Simulation summary

Crystal & Symmetry & System & Method & Remark & Result \\
\hline
melilite-type CuSr$_2$Si$_2$O$_7$ & - & nitrogen incorporated on the oxygen sublattice (NO) (site 1 of 3), 7.14% N-doped & LDA+U & - & net spin moment of the cell 3 μB; largest spin moment on one atom 0.704 μB \\
FeV$_3$Nb$_2$ & R$\bar{3}$m & molybdenum incorporated on the iron sublattice (Mo$_\text{Fe}$), 1/4 substitution & DFT-HSE06 & doubtful: it includes the strain energy of another functional's geometry & substitution energy -1.4 eV \\
InK$_4$Br$_5$(001) surface & I4/m & 13.1 Å thick film & DFT-HSE06 & - & calculated band gap 4.3 eV \\
Al$_2$Mg$_3$Se$_6$ & R3 & neutral antisite aluminum on the magnesium sublattice (AlMg), 33-atom host supercell, chemical potentials taken from the elemental phases & DFT-HSE06 & doubtful: it includes the strain energy of another functional's geometry & formation energy 2.5 eV \\
CsBC2F8 & P21/m & (010) surface, 7.5 Å film & DFT-HSE06 & - & electron affinity 1.0 eV \\
In$_3$Ir(001) surface & Cmcm & 8.7 Å thick film & DFT-PBEsol & - & work function 3.9 eV \\
Hf$_4$S$_7$Se & Cm & two-dimensional (2D) nanosheet, number of layers: 2 & r2SCAN+D3(BJ) & - & hole mass (harmonic mean over directions) 0.259 m_e \\
NbMnZn$_2$O$_6$ & P1 & - & DFT-r2SCAN & - & hole mass (harmonic mean over directions) 1.317 m_e; shear modulus (Hill average) 74.21 GPa; Young's modulus (Hill average) 194.2 GPa; largest spin moment on one atom 3.405 μB; Poisson's ratio (Hill average) 0.309; longitudinal speed of sound in a polycrystal 6.794 km/s \\
CsAsH$_2$(010) surface & Cm & 14.8 Å thick film & DFT-PBEsol & - & surface energy 0.2 J/m² \\
MgB$_7$ & C2/m & tin incorporated on the magnesium sublattice (SnMg) (12-fold site), 1/8 substitution & r2SCAN+rVV10 & - & substitution energy 6.0 eV \\
Bi$_2$Sr$_5$O$_2$ & P4/mmm & sodium incorporated on the strontium sublattice (NaSr) (14-fold site), 1/20 substitution & optB88-vdW & doubtful: it includes the strain energy of another functional's geometry & substitution energy 1.9 eV \\
GaZn$_2$Y & - & thin (10$\bar{1}$0)-oriented layer, about 7 Å thick, orientation given in the ordered crystal's axes, with dysprosium in place of the outermost yttrium & DFT-PBEsol & - & density of states within about 0.2 eV of the Fermi level 1.278 states/eV per atom; spin polarisation near the Fermi level -65.62 %; largest spin moment on one atom 4.550 μB \\
Al2BP2As & P3m1 & (11-20) surface, 3.7 Å film & DFT-PBEsol & - & electron affinity 4.1 eV \\
In$_5$Sc$_3$ & Cmmm & neutral missing indium atom (VIn) (site 1 of 3), supercell of 32 atoms, under scandium-rich conditions & rev-vdW-DF2 & doubtful: it includes the strain energy of another functional's geometry & formation energy 0.3 eV \\
Mg2TaPd9 & P4/mmm & Zn substituting for Mg, 1 in 8 & SevenNet-0 (machine-learned potential) & - & substitution energy 0.6 eV \\
ZrHfSe$_2$Te$_2$ & P$\bar{3}$m1 & - & optB88-vdW & - & density of states within about 0.4 eV of the Fermi level 0.196 states/eV per atom \\
GaIn$_4$Zn$_3$Ba$_2$ & C222 & germanium incorporated on the indium sublattice (GeIn) (site 2 of 3), 1/12 substitution & DFT-PBEsol & - & lattice constant a 6.546 Å; lattice constant b 6.567 Å; lattice constant c 11.36 Å; mean distance from the doped site to its 4 nearest neighbours 2.671 Å; change in volume per atom -1.008 % \\
Zn$_3$MgS$_2$Te$_2$ & Pm & - & DFT-PBEsol & - & electron effective mass 0.13 electron masses \\
RbCsAs$_3$ & Fmmm & - & DFT-HSE06 & - & formation energy -0.5 eV per atom \\
NbScB$_3$ & Cmcm & neutral native boron interstitial (B$_\text{i}$), periodic cell with 50 atoms & DFT-r2SCAN & - & density of states within about 0.4 eV of the Fermi level 0.266 states/eV per atom \\
gamma AlTi & - & zirconium incorporated on the aluminum sublattice (ZrAl), 1/16 substitution & DFT-PBEsol & - & density of states within about 0.4 eV of the Fermi level 0.912 states/eV per atom \\
CuCo$_2$Ti$_2$(101) surface & P4/mbm & 10.5 Å thick film & DFT-PBEsol & - & calculated band gap 0.0 eV \\
Sn$_3$ZrS$_7$Te & P3m1 & neutral antisite tellurium on the tin sublattice (TeSn) (site 3 of 3), periodic cell with 36 atoms & HSE06+D3(BJ) & - & density of states within about 0.4 eV of the Fermi level 0.142 states/eV per atom \\
Ba2TbSbO6 & Fm-3m & (110) surface, 8.9 Å film & HSEsol & - & electron affinity 2.9 eV \\